First-principles data

Q: What does optPBE-vdW give for the point defect Co_Ge in chalcopyrite cadmium germanium diphosphide in I4̄2d, no. 122 (1 out of 8)?
A: The total magnetization of the cell is 0.998 μ_B and the largest atomic spin magnetic moment is 0.586 μ_B.

Task: estimate the r²SCAN result for the neutral point defect V_Mn in C₆FeMn₂N₆ in P3̄1m, no. 162 (cell size N_atoms = 30).
Answer: total magnetization of the cell 3.003 μ_B and largest atomic spin magnetic moment 4.432 μ_B

Q: What does r²SCAN give for the point defect Ru_Ta (site 4 of 4) in BaO₁₆Ta₆ in Amm2, no. 38 (doped with 16.7% ruthenium) (remark: doubtful: the moment doesn't fit the electron count, so bands are partly filled on this k-mesh)?
A: The total magnetization of the cell is 1.4 μ_B and the largest atomic spin magnetic moment is 0.774 μ_B.

Task: estimate the r²SCAN result for Na substituting for Mo in ZnMoO4 in P2/c (1 in 4).
Answer: total magnetization of the cell 5 μ_B and largest atomic spin magnetic moment 0.958 μ_B

Q: What does GGA-PBEsol give for N substituting for O in Hg5O4Cl2 in Ibam (1 in 16)?
A: The total magnetization of the cell is 1 μ_B and the largest atomic spin magnetic moment is 0.571 μ_B.

Task: estimate the HSE06+D3(BJ) result for the point defect As_C in Br₂CY₂ in R3̄m, no. 166 (1 out of 7) (remark: doubtful).
Answer: total magnetization of the cell 0.500 μ_B and largest atomic spin magnetic moment 0.028 μ_B

Q: What does GGA-PBEsol give for a neutral Cr-on-Te antisite (site 1 of 2) in CsCrTe2 in R3m (28-atom cell)?
A: The total magnetization of the cell is 29 μ_B and the largest atomic spin magnetic moment is 3.944 μ_B.

Q: What does r²SCAN give for the point defect As_Se in ordered Mg₀.₅Cd₀.₅S₀.₅Se₀.₅ in Pmc2₁, no. 26 (1 out of 8)?
A: The total magnetization of the cell is 1 μ_B and the largest atomic spin magnetic moment is 0.440 μ_B.

Q: What does r²SCAN give for the neutral point defect V_Na in beta-sodium azide (cell size N_atoms = 32)?
A: The total magnetization of the cell is 1 μ_B and the largest atomic spin magnetic moment is 0.044 μ_B.

Q: What does GGA-PBEsol give for the point defect La_Dy in CdDyNi₄ in F4̄3m, no. 216 (1 out of 4) (remark: not the ground state)?
A: The total magnetization of the cell is 15.87 μ_B and the largest atomic spin magnetic moment is 4.834 μ_B.

Task: estimate the r²SCAN result for the point defect P_O in barium tungsten oxide in C2/c, no. 15 (1 out of 16).
Answer: total magnetization of the cell 1 μ_B and largest atomic spin magnetic moment 0.412 μ_B

Q: What does HSE06 give for Hg substituting for Ga (next to 1 As and 3 P) in Ga3P2As in P63mc (1 in 24) (remark: doubtful)?
A: The total magnetization of the cell is 0.000 μ_B and the largest atomic spin magnetic moment is 0.000 μ_B.

Task: estimate the GAM result for the neutral point defect Hᵢ in Cd₂Mg₃S₆Zn in P3m1, no. 156 (cell size N_atoms = 48) (remark: doubtful: the moment doesn't fit the electron count, so bands are partly filled on this k-mesh).
Answer: total magnetization of the cell 0.778 μ_B and largest atomic spin magnetic moment 0.144 μ_B

Q: What does GGA-PBEsol give for Na substituting for Ca in CaPdO3 in P6322 (1 in 6) (remark: doubtful)?
A: The total magnetization of the cell is 0.006 μ_B and the largest atomic spin magnetic moment is 0.000 μ_B.

Task: estimate the r²SCAN result for the neutral point defect V_P (site 2 of 6) in AlGaIn₄P₆ in P3m1, no. 156 (cell size N_atoms = 48) (remark: doubtful: the moment doesn't fit the electron count, so bands are partly filled on this k-mesh).
Answer: total magnetization of the cell 0.556 μ_B and largest atomic spin magnetic moment 0.039 μ_B

Task: estimate the HSE06 result for the neutral point defect At_Sr in AtPSr₂ in R3̄m, no. 166 (cell size N_atoms = 28).
Answer: total magnetization of the cell 1 μ_B and largest atomic spin magnetic moment 0.209 μ_B

Task: estimate the MS0 result for the neutral point defect V_B (5-fold site) in cesium octahydridotriborate in Cmcm, no. 63 (cell size N_atoms = 72).
Answer: total magnetization of the cell 1 μ_B and largest atomic spin magnetic moment 0.240 μ_B

Task: estimate the r2SCAN+D3(BJ) result for Al substituting for Sn in FrSnBr3 in Pm-3m (25% Al) (remark: doubtful).
Answer: total magnetization of the cell 0.407 μ_B and largest atomic spin magnetic moment 0.128 μ_B

Q: What does r²SCAN give for Mn substituting for Zn in Cu2ZnGeTe4 in I-4 (1 in 4)?
A: The total magnetization of the cell is 5 μ_B and the largest atomic spin magnetic moment is 4.406 μ_B.

Task: estimate the HSE06 result for Ge substituting for Ga in In3GaSb4 in P-4m2 (1 in 4) (remark: doubtful).
Answer: total magnetization of the cell 0.500 μ_B and largest atomic spin magnetic moment 0.070 μ_B

Task: estimate the GGA-PBEsol result for the point defect Cu_Mg (site 1 of 2) in ordered Mg₀.₄Cd₀.₆S in R3m, no. 160 (1 out of 8).
Answer: total magnetization of the cell 0.993 μ_B and largest atomic spin magnetic moment 0.342 μ_B

Q: What does r²SCAN give for the point defect In_Ge (site 2 of 2) in Ge₂N₄Si in P2₁/m, no. 11 (1 out of 8) (remark: doubtful: the moment doesn't fit the electron count, so bands are partly filled on this k-mesh)?
A: The total magnetization of the cell is 0.853 μ_B and the largest atomic spin magnetic moment is 0.221 μ_B.

Task: estimate the GGA-PBEsol result for the neutral point defect V_Sr in MgO₆PoSr₂ in C2/m, no. 12 (cell size N_atoms = 30).
Answer: total magnetization of the cell 1.991 μ_B and largest atomic spin magnetic moment 0.184 μ_B

Q: What does AM05 give for In substituting for Sn in Sr2SnO4 in Cmce (1 in 4)?
A: The total magnetization of the cell is 1 μ_B and the largest atomic spin magnetic moment is 0.151 μ_B.